Calculated properties

Within WC, Au3Al2GaSe6 [C2/m] (remark: doubtful: it includes the strain energy of another functional's geometry) is found to have a mixing energy relative to AuAlSe2 and AuGaSe2 in the R-3m structure of 0.862 meV atom⁻¹.